compound; space group; system; functional; remark; result
non-crystalline Ga-Zn oxide of metal composition Ga:Zn = 2:1; -; Ga atom (bonded to 4 O at 1.82 to 1.88 Å), non-defective cell, melt-quench realization 4; r2SCAN meta-GGA; "such values missed their lab check; a learned potential made the glass; the sign means little, as η is near 1"; "quadrupole interaction constant C_Q of the ⁷¹Ga nucleus 13.3 MHz; asymmetry ηQ of the quadrupole coupling tensor 0.98"
protolysis of CpRh(C2H4)2 by CH3CH2OH in the gas phase, giving Rh(CH3CH2O)(C2H4)2 and cyclopentadiene; -; -; ωB97X-D3(BJ); -; "length of the newly formed Rh–O bond in the first product 1.96 Å; Mayer bond order of the new Rh-O bond in the first product 0.63; Hirshfeld stockholder charge on the first product's rhodium atom 0.35 e; new H–C bond length in the second product 1.11 Å; Mayer bond index for the H-C bond formed in the second product 0.92"
corundum (Al2O3); -; V(O)-N(O) associate, net magnetization 1 μB (q = +2), 0 μB (q = +1), metastable geometry for q = +1; r2SCAN meta-GGA; such barriers missed their lab check, and real ones can be far lower; "classical hole capture barrier at charge +1 from the configuration coordinate diagram 0.00 eV; activation barrier for capture of a hole at charge +1, Marcus model 0.01 eV"
BN; #216; Si(B)-C(B) associate, charge +1, spin 1/2, about Cs symmetry, nucleus: B with 4 N at 1.55 to 1.60 Å, 2.57 Å from the atom with the most spin, mean of 2 alike; DD-PBE0 on HSE06 geometries; this charge is never the stable one; "isotropic component of the boron-11 hyperfine interaction 4.77 MHz; ¹¹B anisotropic hyperfine constant b (A∥ = a + 2b) 1.21 MHz; ¹¹B nuclear quadrupole coupling eQV_zz/h 0.58 MHz; local spin population from Voronoi analysis 0.009 electrons"
SiO2(101) surface (α-cristobalite) bearing 4.9 OH/nm² as single silanols; -; "reaction O-SiHMe(OEt)* + O3 → O-SiMe(OEt)(OOOH)* (oxidant's insertion; following O-H* + SiHMe(OEt)2 → O-SiHMe(OEt)* + EtOH; the grafted Si is bonded to one O of the surface), 1.63 nm² surface cell"; transition-state theory on HSE06-D3(BJ)//r2SCAN+rVV10; "not checked against measurements; one determinant describes ozone poorly"; log10(k/s⁻¹) from the adsorbed state at 300 °C 9.0
non-crystalline In-Zn oxide of metal composition In:Zn = 2:1; -; "In atom (neighbours O at 2.09, 2.11, 2.16, 2.20 and 2.25 Å; nearest metal In at 3.20 Å; 3.62 Å from the defect) at an O vacancy with one H 3.6 Å away (charge 0; as H on metal; the missing O was bonded to 3 In; the metals nearest to the vacant site are In at 2.0 Å, In at 2.0 Å, In at 2.7 Å, In at 3.4 Å and In at 3.5 Å)"; LAK on r2SCAN geometries; "a learned potential made the glass; it may ionize in a larger cell; this form is never the stable one in HSE06"; "site-projected s spin magnetisation (PAW sphere) 0.002 electrons; p-electron spin moment of the atom within its PAW sphere 0.001 electrons; d contribution to the atomic spin moment inside the PAW sphere 0.001 electrons"
near-interface Zn_Hf in an a-HfO2/a-InGa3Zn2O8 stack; -; site in the amorphous HfO2 film, 1.3 Å off interface 2, CN = 6 (O); TASK; "one site in one model; a metastable level in HSE06; not converged with the cell's size; the same calculation in HSE06 missed its lab check"; Fermi level above the amorphous InGa3Zn2O8 VBM at which charge states -1 and -2 have equal formation energy 0.40 eV
GeO2-covered Ge(001); -; "Ge atom (bonded to 1 O at 1.82 Å and 2 Ge at 2.44 to 2.47 Å; 2.0 Å from the defect's centre; 0.8 Å into the Ge from the interface) at interstitial H (charge -1; 1.0 Å into the amorphous GeO2 from the interface) in a stack"; HSE06 ΔSCF; "atoms' shifts narrowly missed their lab check; one small model of the interface; includes a wider rearrangement of the stack; atoms move off their sites; the H stays a proton, with its electrons on the stack's own atoms"; change in the same atom's Ge 2p binding energy on introducing the defect -1.77 eV
fifth transition state in the aqueous cleavage of the Si-Si bond of SiF3-Si(OH)3 (a cluster model of silicon) by F⁻; -; "3 further explicit waters, etchant at 1 mol/L, associative path; at this point: 2 H transfers"; ωB97M-V/SMD//B3LYP-D4; -; "intrinsic atomic orbital (IAO) charge on the Si center 2.00 e; IAO atomic charge on the departing Si atom 1.06 e"
gaseous W(CO)5(NMe3); -; name: pentacarbonyl(trimethylamine)tungsten; ωB97M-V//ωB97X-D3(BJ); "not checked against measurements; far from the other functionals"; "first vertical ionization energy 7.25 eV; adiabatic ionization potential 7.04 eV"
bare β-Si3N4 (10-10) surface; -; "Ga atom (in a molecule with no bond to the surface; bonded to 2 C) of intact adsorbed GaMe3, at a coverage of 0.76/nm²"; r2SCAN+rVV10; "partly dissociated, with a bond stretched by over 18%; at best metastable, as a reacted form is lower"; "minimum Ga–C bond length 1.88 Å; longest Ga–C bond length 1.92 Å; perpendicular height above the outermost heavy atom of the adsorbate-free substrate 3.8 Å"
cyclic CH(SiH3)CHCHCHCH adsorbed on the Si-terminated HfSi(210) surface (lattice parameters b < c < a); -; -; rev-vdW-DF2; -; longest C-C bond length in the adsorbate 1.49 Å
structurally distorted (100)-oriented cubic TaN with a bare surface; -; "surface N atom (bonded to H and Ta; 1.7 Å above the adsorbate-free surface's top heavy atom) beside reacted H2Se (split into HSe (on Ta) and H (on N)), at a coverage of 0.65/nm²"; r2SCAN on r2SCAN+rVV10 geometries; "the thin slab distorts; the surface is metastable, as it has a lower form; other products may be lower"; "net Bader charge of the nitrogen atom in the ground state -1.29 e; atoms-in-molecules (AIM) charge on N with the core vacancy present and its charge counted -1.21 e"
[Pb(C4H4O6)(H2O)] = [Pb(C4H3O6)(H2O)]⁻ + H⁺ in aqueous solution; -; ligand, in any protonation state: L-tartrate; DLPNO-CCSD(T)/CBS//B3LYP-D4 plus ωB97M-V/SMD solvation with no outer waters and a literature proton hydration energy; "the same calculation in ωB97M-V/SMD missed its lab check; the method's mean absolute error on like measurements is 4.4 log units"; acid dissociation constant (pKa) at 25 °C 8.8
TiN(111)/orthorhombic Hf0.5Zr0.5O2/TiN(111) stack; -; "added O atom (bonded to 3 Ti at 2.20 to 2.27 Å and 2 Zr at 2.23 to 2.34 Å; 1.4 Å outside the electrode's outer plane that the polarization points towards) at interstitial O (1.4 Å outside the electrode's outer plane that the polarization points towards) in a stack"; r2SCAN ΔSCF; "atoms' shifts narrowly missed their lab check; one small model of the interface; the stack's own moments are left out; the oxide's binding energies are probably too high"; O 1s XPS peak position in binding energy (EF = 0, calibrated to one measured peak) 531.38 eV
amorphous InGaZnO_x (In/Ga/Zn molar ratio 2/1/3); -; "O atom (bonded to 3 In and 1 Zn; 2.86 Å from the defect) at an O vacancy (charge +2; the missing O was bonded to 3 In and 1 Ga; nearest metals In at 2.2 Å, In at 2.3 Å, In at 2.5 Å, Ga at 2.6 Å and Ga at 3.1 Å)"; r2SCAN meta-GGA; "such values missed their lab check; a learned potential made the glass"; "¹⁷O QCC (C_Q) 4.42 MHz; asymmetry ηQ of the quadrupole coupling tensor 0.07"
AlRu; #221; adsorbed Cl* on the (110) facet, (5 4 -1) vicinal slab (unreconstructed, steps ∥ [1-11], terrace width 10.9 Å), mid-terrace Cl, one Cl per 10.3 Å step length, bonds: 2×Ru (terrace), 1×Al (terrace); r2SCAN+rVV10 on rescaled PBEsol geometries; "not checked against measurements; run without spin, though a magnetic state may lie lower"; ΔE vs. lowest-energy terrace site 0.09 eV
zinc-blende InP; #216; Sn(In)-P(In) associate, charge +1, Cs symmetry, local vibrational mode: the highest of 11; r2SCAN meta-GGA; -; "harmonic vibrational wavenumber 399 1/cm; harmonic frequency calculated in the 64-atom host supercell with one k-point 402 1/cm"
the transition state of the gas-phase ligand exchange W((CH3)3CN)2(N(CH3)2)2 + BH3 → WH((CH3)3CN)2(N(CH3)2) + BH2N(CH3)2; -; singlet path, step 2 of 2; ωB97X-D3(BJ); -; "magnitude of the imaginary wavenumber 112 1/cm; W–B distance for the extra bond between the two reactants 3.04 Å; Mayer bond order of the additional W–B bond between the two reactants 0.14; sum of Hirshfeld charges on the atoms of the first reactant 0.15 e"
C DB (3 Si back-bonds) with B on the C site, Al2O3/4H-SiC(0001) near-interface; -; interface 2 (Al2O3 on the carbon face, (000-1), of 4H-SiC), 1.1 Å into the 4H-SiC; HSE06 hybrid DFT; "one site in one model; this method missed its lab check"; isotropic C-13 hyperfine coupling of the atom with the most spin at charge state +1 14.9 MHz
[CeF2(H2O)6]²⁺ + e⁻ ⇌ [CeF2(H2O)6]⁺ couple (aq); -; -; PBE0-D3(BJ)/SMD//B3LYP-D4 with 12 explicit outer waters; the method's mean absolute error on like measurements is 0.19 V; standard half-cell reduction potential versus SHE 1.72 V
amorphous In-Ga-Zn oxide (In:Ga:Zn = 2:3:1); -; "Ga atom (bonded to 4 O; 3.60 Å from the defect) at interstitial H (charge -1; as H on metal; nearest metals In at 1.7 Å, In at 3.0 Å, Ga at 3.1 Å, Ga at 3.3 Å and Ga at 3.6 Å)"; r2SCAN meta-GGA; "such values missed their lab check; a learned potential made the glass; usually not the lowest form at this charge"; "quadrupole interaction constant C_Q of the ⁷¹Ga nucleus -7.9 MHz; asymmetry ηQ of the quadrupole coupling tensor 0.36"
amorphous GeSe network; -; reaction Ge-Se + H2O → Ge-OH + H-Se of one molecule with one Ge-Se bond, at one 2.47 Å bond picked as typical, with the attacked Ge bonded to 2 Se and 2 Ge, and the leaving Se to 3 Ge at angles of 111° and 116° to the bond; transition-state theory on r2SCAN+rVV10; "not checked against measurements; a learned potential made the glass; no tunnelling or back reaction"; log₁₀ A (pre-exponential factor A in s⁻¹, with zero-point correction, 900 °C) 13.5
amorphous Ga2O3; -; "Ga atom (bonded to 4 O and 1 H; to 5 O without the defect; 1.92 Å from the defect) at an O vacancy holding one H (charge +1; as H on metal; the missing O was bonded to 3 Ga; nearest metals Ga at 1.9 Å, Ga at 2.0 Å, Ga at 2.4 Å, Ga at 2.8 Å and Ga at 3.6 Å)"; HSE06 on r2SCAN geometries; "such values missed their lab check; a learned potential made the glass"; quadrupole interaction constant C_Q of the ⁷¹Ga nucleus 23.1 MHz
monoclinic HfO2; #14; Cu(i)-Sc(Hf) associate, charge +1, spin 1/2, about C1 symmetry, nucleus: O with 1 Cu at 1.91 Å and 3 Hf at 2.13 to 2.20 Å, 1.91 Å from the atom with the most spin; HSE06 hybrid DFT; -; atomic p spin population ρp (PAW sphere) 0.073 electrons
amorphous form of InGaZnO4; -; "O atom (bonded to 2 Ga and 1 Zn; 2.83 Å from the defect) at interstitial H (charge -1; as H on metal; nearest metals Ga at 1.7 Å, Zn at 1.7 Å, Zn at 2.7 Å, Ga at 3.3 Å and Ga at 3.3 Å)"; HSE06 on r2SCAN geometries; "such values missed their lab check; a learned potential made the glass; usually not the lowest form at this charge; includes a lasting rearrangement of the glass"; ¹⁷O QCC (C_Q) 6.12 MHz
Ge; #227; ordered Si-for-Ge substitution (1 per 32 Ge sites), cell formula Ge31Si, SG I-43m, charge 0, tensile axis [111], other σij = 0; DFT (PBEsol); "not checked against measurements; earlier instabilities weren't tested"; "tensile σ_ideal (first true-stress peak) 13.9 GPa; engineering strain at the peak of the tensile stress–strain curve 17.5 %; solute-induced relative change in the host's ideal strength in tension 2.0 %"
cubic diamond (C); -; C(i)-S(C) associate, charge +1, spin 1/2, about C1 symmetry, nucleus: C with 4 C at 1.50 to 1.56 Å, 2.19 Å from the atom with the most spin; PBEsol on HSE06 geometries; -; "isotropic HFCC for ¹³C 43.1 MHz; ¹³C anisotropic hyperfine parameter b (A∥ = a + 2b) 3.69 MHz; local spin population from Voronoi analysis 0.034 electrons"
combined e⁻ and H⁺ addition to [MoO3Cl2(H2O)]²⁻ forming [MoOCl2(OH)3]²⁻ in aqueous solution; -; -; r2SCAN-D4/SMD//B3LYP-D4 with 12 explicit outer waters; the method's mean absolute error on like measurements is 0.30 V; standard half-cell reduction potential versus SHE -0.24 V
C-type (bixbyite) Y2O3(111) without adsorbates; -; O atom (bonded to Mo) of intact adsorbed MoO2Cl2, at a coverage of 0.52/nm²; r2SCAN+rVV10; "partly dissociated, with a bond stretched by over 18%; at best metastable, as a reacted form is lower"; "bonded O–Mo distance 1.67 Å; perpendicular height above the outermost heavy atom of the adsorbate-free substrate 3.0 Å"
reaction Ru(CH2CHCHCH2)(PhEt)* → Ru(PhEt)* + CH2CHCHCH2* on Ru(10-15) precovered with 11.8 H per nm²; -; 1.69 nm² cell, PhEt: ethylbenzene; harmonic transition-state theory on rev-vdW-DF2; "this method missed its lab check on clean surfaces' barriers; an adsorbate's ring lies on the surface, and has nearly left its metal; may be too fast, as any rise to the separated fragments isn't counted"; "log₁₀ of the forward rate constant kf (s⁻¹) at 200 °C 8.1; log₁₀ of the forward rate constant kf (s⁻¹) at 300 °C 9.0; log₁₀ of the forward rate constant kf (s⁻¹) at 400 °C 9.6"
surface reaction Si2H6_ads → SiH3SiH2_ads + H_ads on Mo(110) with 7.1 × 10¹⁴ cm⁻² of preadsorbed F; -; surface cell area 1.12 nm²; harmonic transition-state theory on RPBE//rev-vdW-DF2; "the layer rearranges into a higher form than its reference, and a lower one may exist; an adsorbate has partly split"; base-10 logarithm of the per-site reverse rate constant in s⁻¹ at 300 °C and unit coverages 11.2